DFT results

antiperovskite InNi3N, r2SCAN structure by r²SCAN + spin-orbit coupling + Boltzmann transport with a constant mean free path (remark: the same calculation in r2SCAN missed its lab check) => apparent carrier density from the size of the mean Hall coefficient at 295 K 0.922 ×10²² cm⁻³, Hall mobility at 295 K per nm of mean free path 3.24 cm²/(V s)
gas-phase reaction AlH2(OtBu) → AlH2(OH) + Me2C=CH2 by PBE0-D3(BJ) (remark: not checked against measurements) => reaction enthalpy at 298 K 62.1 kJ/mol, reaction entropy at 298 K and 1 bar 168 J/(mol K)
α-cristobalite SiO2(101) with 4.9 single silanols per nm², surface O atom (bonded to Si, and to Si of the adsorbate; 0.1 Å above the adsorbate-free surface's top heavy atom) beside the adsorbed product of the step O-SiH2(NEt2)* + N2O → O-SiH(NEt2)(OH)* + N2 (earlier: SiH2(NEt2)2 binds at O-H and loses NEt2 as HNEt2), coverage 0.61 per nm² by r²SCAN on r²SCAN+rVV10 geometries (remark: the product may have lower forms) => Bader charge of O (ground state) -1.63 e, Bader charge of O (with the core hole, counting its charge) -0.91 e
Ru/o-Hf0.5Zr0.5O2/Ru stack in short circuit ((111)-oriented Pca2_1 film, (0001)-oriented metal), 6 cation planes thick, ordered alloy, hcp Ru strained to fit the film, abrupt single-domain model, polarization counted from cubic fluorite, with Al in place of all the outermost cations and 1/2 O removed for each outermost cation at its top interface, polarized away from the top interface by PBEsol with a finer k-mesh on r²SCAN+rVV10 geometries (remark: the same calculation in HSE06 missed its lab check) => electron barrier (interface that the polarization points away from) 1.67 eV, electron barrier (interface that the polarization points toward) 1.70 eV, hole barrier (interface that the polarization points away from) 2.33 eV, hole barrier (interface that the polarization points toward) 2.30 eV
gas-phase reaction B(NEt2)3 + H2O → B(NEt2)2(OH) + HNEt2 by PBE0-D3(BJ) (remark: not checked against measurements; the barrier from the reactants' complex may be much higher) => activation enthalpy at 298 K (one step, from separated reactants) 97.7 kJ/mol, activation entropy at 298 K and 1 bar (one step, from separated reactants) -150 J/(mol K)
Mg-Si co-doped wurtzite GaN with 25% Mg and 25% Si on the cation sites, stress-free, one quasi-random Ga24Mg12Si12N48 cell, uniform polarization reversal through the layered hexagonal structure by HSE06 on r²SCAN+rVV10 geometries (remark: not checked against measurements) => switching barrier 410.3 meV per formula unit
gas-phase reaction GeCl3(NHiPr) → GeCl3(NH2) + propene by ωB97M-V//PBE0-D3(BJ) (remark: not checked against measurements) => reaction enthalpy at 298 K 71.5 kJ/mol, Gibbs energy of reaction at 298 K and 1 bar 17 kJ/mol, Gibbs energy of reaction at 500 K and 1 bar -22 kJ/mol, Gibbs energy of reaction at 700 K and 1 bar -60 kJ/mol
(2×1)-reconstructed Si(100) surface with each dimer capped by one NH2 and one H and all NH2 on the same side of the row, band of the Si-N stretch of NH2 bonded to Si (mixed with the motion of the slab's own bonds; 4 modes per cell), 1.2 nm² cell by r²SCAN+rVV10 => harmonic wavenumber of the band's lowest mode 794 cm-1, harmonic wavenumber of the band's highest mode 816 cm-1
F_i at the Al3Sc(111)/Ti(0001) CSL interface, most stable site, one solute atom per 0.87 nm², matched at 1:4 surface cells, rotated by 0°, Ti strained by -1.6% and -1.6% by r2SCAN (remark: an idealized interface, with no sites tried inside the Ti) => shortest F-Sc distance from the solute 1.96 Å, shortest F-Ti distance from the solute 1.98 Å, Hirshfeld magnetic moment of the F solute 0.00 μB, Voronoi volume of the F solute 11.7 Å³
polar orthorhombic HfO2 (space group 29) with cation-site Ca at 3.12% and compensating O vacancies on 1.56% of the O sublattice, (001) film at +2% biaxial strain, one quasi-random Hf31CaO63 cell by r²SCAN+rVV10 => mean Born effective charge of Ca 2.53 e, mean Born effective charge of Hf 5.16 e, mean Born effective charge of O -2.58 e
sinoite (disilicon dinitride oxide), substitutional Al impurity at the Si site by HSE06 (remark: a lower state may be missing; the host's gap may be too narrow; not checked against measurements) => transition level above valence band (0/-1) 0.75 eV, transition level below conduction band (0/-1) 5.85 eV
CoSi2 (Fm-3m), Sn on Co's site by PBEsol (remark: not checked against measurements) => formation energy relative to that of Sn's most stable site (extreme Co-rich limit, where a native defect costs no energy) 1.70 eV, formation energy relative to that of Sn's most stable site (extreme Si-rich limit, where a native defect costs no energy) 0.42 eV, formation energy relative to that of Sn's most stable site (chemical potentials midway between their two extremes) 1.06 eV
reaction Rh(cod)(Cp)* → Rh(cyclo[CCHCHCHCH])(cod)* + H* on Rh(111) precovered with 5.1 H per nm², 1.57 nm² cell, cod: 1,5-cyclooctadiene by rev-vdW-DF2 (remark: this method missed its lab check on clean surfaces' barriers; the barrier may be too high, as the path starts above the reactants' lowest state) => activation barrier from the adsorbed reactant 0.48 eV, energy of the transition state less that on the clean surface, both relative to the gas 0.04 eV
reaction Ta((CH3)3CNH)(NH2)* → Ta((CH3)3CN)(NH2)* + H* on N-terminated ε-TaN(10-11) by RPBE//rev-vdW-DF2 (remark: this method puts whole depositions too far uphill) => reaction energy (each species adsorbed separately) -1.05 eV
gaseous P(NEtMe)3 by PBE0-D3(BJ) => dipole moment 1.12 D, HOMO energy -5.63 eV, calculated HOMO-LUMO gap 5.41 eV, zero-point energy 879.4 kJ/mol, standard entropy at 298 K 563 J/(mol K), harmonic wavenumber of the strongest infrared band 1022 cm-1
a-SiCN:H (21 at.% H, Si46N32C26H28), one CH4 molecule, at one cell's bottleneck, in a ring of 10 Si, 4 C and 6 N atoms, centred 1.18 Å from the nearest atom of the undisturbed glass, closest contact H to H 1.65 Å by r²SCAN+rVV10 (remark: not checked against measurements; the glass is a bond-switching model; for the intact gas, which may also react with the glass) => barrier to permeation (highest point of the easiest path through the glass, relative to the free gas) 2.90 eV, barrier to diffusion (highest point of the easiest path through the glass, relative to the lowest site) 2.71 eV, zero-point correction to the barrier to permeation 0.17 eV
gas-phase formation of HfHCl3 and BH2Cl from HfCl4 and BH3 via ligand exchange by ωB97M-V//ωB97X-D3(BJ) (remark: not checked against measurements) => reaction enthalpy at 298 K 96.1 kJ/mol, Gibbs energy of reaction at 100 °C and 1 bar 85.5 kJ/mol, Gibbs energy of reaction at 200 °C and 1 bar 82.6 kJ/mol, Gibbs energy of reaction at 300 °C and 1 bar 79.6 kJ/mol, Gibbs energy of reaction at 400 °C and 1 bar 76.5 kJ/mol
gaseous TaEt, name: ethyltantalum by B2GP-PLYP-D3(BJ)//ωB97X-D3(BJ) => electronic energy of the quintet relative to the triplet 0.46 eV
ScBr3 on (010)-oriented ScSi with a mixed Sc/Si terminating layer (crystal axes chosen so that c < a < b) by r²SCAN+rVV10//rev-vdW-DF2 (remark: the same calculation in rev-vdW-DF2 missed its lab check; the program warned about an electronic state) => adsorption energy (negative if bound) -4.27 eV, formation energy (against Sc(s), HBr(g) and H2(g)) -8.91 eV
polar orthorhombic (Pca21) ZrO2 with In on 3.12% of the cation sites and Ta on 3.12% of the cation sites, stress-free, one quasi-random Zr30InTaO64 cell, uniform polarization reversal with the polar and spacer layers swapping roles by HSE06 on r²SCAN+rVV10 geometries (remark: not checked against measurements; the band's highest image may be no saddle; may be too low, as this method's own top may lie elsewhere; another path to the same state is lower) => switching barrier 28.1 meV per formula unit
the reaction Ta((CH3)3CN)(N(CH3)2)3* → Ta((CH3)3CN)(N(CH3)2)2* + N(CH3)2* on Si-terminated TaSi2(10-12) by rev-vdW-DF2 => Ta-N distance in the transition state (breaking bond) 3.01 Å, magnitude of the transition state's imaginary frequency (rigid slab) 197 cm-1, net Bader charge on the adsorbate in the transition state -0.62 e, zero-point correction to the forward barrier -0.02 eV
reaction Ti(CH3CH(CH3)O)2* → Ti(CH3CH(CH3)O)(CH3C(CH3)O)* + H* on Al-terminated γ-TiAl(110) by harmonic transition-state theory on optB88-vdW//rev-vdW-DF2 (remark: the same calculation in rev-vdW-DF2 missed its lab check on barriers; the barrier may be too low, as DFT didn't follow the whole path) => log10 of the forward rate constant in s⁻¹ (200 °C) 3.8, log10 of the forward rate constant in s⁻¹ (300 °C) 5.3, log10 of the forward rate constant in s⁻¹ (400 °C) 6.3, log10 of the backward rate constant in s⁻¹ (300 °C, per site at unit coverages) 7.5
stepwise complex formation [RuF4(H2O)2]⁻ + F⁻ ⇌ [RuF5(H2O)]²⁻ + H2O in water by ωB97M-V/SMD//B3LYP-D4 with 12 explicit outer waters (remark: this method missed its lab check; the method's mean absolute error on like measurements is 1.8 log units) => log10 of the binding constant at 25 °C -3.8, standard Gibbs energy of reaction at 25 °C 21.8 kJ/mol
elementary step NH2* + * → NH* + H* on Co(0001) by r²SCAN+rVV10//rev-vdW-DF2 (remark: not checked against measurements) => reaction energy (each species adsorbed separately) -0.31 eV
clean W(110) surface, surface W atom (bonded to H and 10 W; level with the adsorbate-free surface's top heavy atom; one of 2 alike) beside reacted BuSH (split into C4H9S (on W) and H (on W)), coverage 0.88 per nm² by r²SCAN on r²SCAN+rVV10 geometries (remark: other products may be lower) => Bader charge of W (ground state) 0.10 e, Bader charge of W (with the core hole, counting its charge) -0.48 e, range of the initial-state W 4f7/2 shifts over the like atoms (highest less lowest) 0.09 eV
MoSi2 (I4/mmm), Sn migration by the vacancy mechanism, on Si's site, paired with a vacancy of Si, rich limits set by the pure elements or spontaneous vacancies, ignoring other compounds by r2SCAN (remark: this method missed its lab check; may not be converged with the cell's size; diffusion in real samples may be far faster) => activation energy of diffusion with equilibrium vacancies (Mo-rich) 2.01 eV, activation energy of diffusion with equilibrium vacancies (Si-rich) 2.71 eV
α-PbO2-structured TiO2 with 1 Lu_Ti and 1 Ta_Ti substitutions in 8 formula units, lowest arrangement found, stress-free, space group C2 by HSE06 on r²SCAN+rVV10 geometries (remark: not checked against measurements; functionals give different forms of the α-PbO2-type cell; the α-PbO2-type cell's phonons weren't tested; 4f levels left out) => calculated band gap 4.46 eV
vacant O site in amorphous In–Zn oxide (In:Zn = 2:1), 168-atom sample no. 1, Fermi level at the conduction band minimum, against ½O2 by HSE06 (relaxed in HSE06) (remark: a learned potential made the glass; not checked against measurements) => lowest formation energy plus long-range migration barrier (charge +2) 2.30 eV
pair of neutral Sb and Xe atoms in vacuum, lowest electronic state found, relative to the separate atoms by scalar-relativistic r²SCAN (remark: not checked against measurements) => interaction energy (0.35 Å apart) 9899.7 eV, interaction energy (0.4 Å apart) 6947.4 eV, interaction energy (0.45 Å apart) 5007.0 eV, interaction energy (0.5 Å apart) 3700.7 eV, interaction energy (0.6 Å apart) 2076.4 eV, interaction energy (0.7 Å apart) 1236.9 eV
hydrogenated amorphous silicon carbonitride (SiCN:H) with 39% H (modelled as Si36N22C28H54), reaction Si-N + NH3 → Si-NH2 + H-N of one molecule with one Si-N bond, at one 1.72 Å bond picked as typical, with the attacked Si bonded to 2 N and 2 C, and the leaving N to 3 Si at angles of 113° and 121° to the bond by transition-state theory on r²SCAN+rVV10 (remark: not checked against measurements; the glass is a bond-switching model; the attacked bond doesn't fully break; a higher saddle may lie on the way; no tunnelling or back reaction) => log10 of the prefactor in s⁻¹ (including the zero-point term, 900 °C) 9.9
polar Pca2₁ Hf0.5Zr0.5O2 with cation-site fractions of 6.25% Sc and 3.12% W, stress-free, one quasi-random Zr15Hf14Sc2WO64 cell by PBEsol (remark: not checked against measurements) => lattice constant a 5.238 Å, lattice constant b 5.024 Å, lattice constant c 5.051 Å
hydroxylated m-ZrO2(-111) with 4.5 × 10¹⁴ bridging OH/cm², tricarbonyl(trimethylenemethane)ruthenium adsorbed on a full inhibitor layer of butanethiol (bound by BuSH + OH* → C4H9S* + H2O; 3.0 per nm²), less one molecule per cell,, 1.33 nm² cell, gas at 10 Pa by transition-state theory on r²SCAN+rVV10 (remark: not checked against measurements; with estimated vibrations) => log10 of the equilibrium fractional coverage by the intact molecule, ignoring reactions (250 °C) -5.0